Computed values

compound & case & functional & kinetic energy of the MoO along the normal (at 95.3 fs) [eV] & kinetic energy of the MoO along the normal (at 118.99 fs) [eV] & kinetic energy of the MoO along the normal (at 144.76 fs) [eV] & kinetic energy of the MoO along the normal (at 183.36 fs) [eV] & kinetic energy of the MoO along the normal (at 220.67 fs) [eV] \\
\hline
monolayer of MoS2, then modified (S replaced by O: 2.9 per nm²) & recoil ejection of MoO from the surface, kick along the outward normal to the group MoO as a whole with ligands that it shared with its neighbours, which has 4 Mo-S, 1 Mo-O and 2 O-Mo bonds to the surface and whose Mo lies 1.66 Å below the highest atom, 1.40 nm² cell at 0 K, one trajectory after a recoil of 19.29 eV & r2SCAN molecular dynamics & 2.94 & 2.99 & 1.01 & 0.94 & 1.11 \\